Simulation summary

crystal & symmetry & case & theory & remark & work-function shift Δφ with respect to the clean surface [eV] \\
\hline
Rh & Fm-3m & solute Si on the (111) surface, unreconstructed, with the B step (close-packed, with a triangular microfacet), on the vicinal (332) surface with terraces 12.3 Å wide, one Si per 8.0 Å of step, with Si in place of a step-edge Rh atom & DFT (PBEsol) & converged only to about 0.04 eV & 0.08 \\
Cu & Fm-3m, cubic & gallium impurity atom on the (111) facet, substitutional Ga in the Cu edge row of a close-packed step (type B, triangular microfacet), Ga–Ga spacing 7.6 Å along the step, unreconstructed vicinal (332) with 11.7 Å terraces & DFT (PBEsol) & converged only to about 0.04 eV & 0.03 \\
Al & Fm-3m, cubic & silver impurity atom on the (111) facet, substitutional Ag in the Al edge row of a close-packed step (type B, triangular microfacet), Ag–Ag spacing 8.5 Å along the step, unreconstructed vicinal (332) with 13.1 Å terraces & DFT (PBEsol) & converged only to about 0.04 eV & 0.03 \\